Calculated properties

| compound | case | theory | remark | result |
|---|---|---|---|---|
| amorphous InGaZnO₄ | O atom (neighbours Ga at 1.86 Å (which has 4 O), Ga at 1.92 Å (5 O), Zn at 2.20 Å (5 O), In at 2.22 Å (6 O)), defect-free, melt-quenched sample 3, broadened by 1 eV, energy scale aligned to the experimental peak of ZnO | r2SCAN with half a core hole | such values missed their lab check; a learned potential made the glass | photon energy at which the O K-edge absorption cross section first reaches 0.25 Mb 532.95 eV; center of gravity of the O K-edge absorption from 528 to 548 eV 538.89 eV; photon energy of the 1st of 3 absorption maxima at the oxygen K edge 535.3 eV; O K-edge XAS peak position (peak 2 of 3) 538.2 eV; energy of the 3rd of 3 absorption maxima at the oxygen K edge 542.4 eV |
| amorphous In-Ga-Zn oxide (In:Ga:Zn = 3:1:1) | O atom (neighbours Ga at 1.85 Å (which has 4 O), In at 2.09 Å (6 O), In at 2.10 Å (6 O)), defect-free, quenched sample 1, 1 eV broadening, energy scale calibrated to ZnO's measured peak | r2SCAN with a full core hole | such values missed their lab check; a learned potential made the glass | photon energy at which the O K-edge absorption cross section first reaches 0.25 Mb 531.92 eV; center of gravity of the O K-edge absorption from 528 to 548 eV 538.54 eV; photon energy of the 1st of 3 absorption maxima at the oxygen K edge 533.9 eV; O K-edge XAS peak position (peak 2 of 3) 538.9 eV; energy of the 3rd of 3 absorption maxima at the oxygen K edge 546.1 eV |
| amorphous In-Ga-Zn oxide (In:Ga:Zn = 1:3:6) | O atom (of a hydroxyl; neighbours Ga at 2.01 Å (which has 4 O), Zn at 2.07 Å (4 O), In at 2.27 Å (5 O); H at 1.013 Å; 1.01 Å from the defect) at interstitial H (charge +1; as a hydroxyl; nearest metals Ga at 2.4 Å, In at 2.6 Å, In at 2.6 Å, Zn at 2.7 Å and Zn at 2.9 Å), 1 eV broadening, energy scale calibrated to ZnO's measured peak | r2SCAN with a full core hole | such values missed their lab check; a learned potential made the glass | photon energy at which the O K-edge absorption cross section first reaches 0.25 Mb 533.48 eV; center of gravity of the O K-edge absorption from 528 to 548 eV 539.67 eV; photon energy of the 1st of 2 absorption maxima at the oxygen K edge 535.3 eV; O K-edge XAS peak position (peak 2 of 2) 539.0 eV |
| amorphous phase of In-Ga-Zn-O with 4:1:1 cation stoichiometry | O atom (neighbours Ga at 1.94 Å (which has 6 O), In at 2.16 Å (6 O), In at 2.26 Å (6 O), In at 2.55 Å (6 O)), defect-free, melt-quenched sample 4, broadened by 1 eV, energy scale aligned to the experimental peak of ZnO | r2SCAN with half a core hole | such values missed their lab check; a learned potential made the glass | photon energy at which the O K-edge absorption cross section first reaches 0.25 Mb 531.22 eV; center of gravity of the O K-edge absorption from 528 to 548 eV 538.43 eV; photon energy of the 1st of 2 absorption maxima at the oxygen K edge 534.2 eV; O K-edge XAS peak position (peak 2 of 2) 539.3 eV |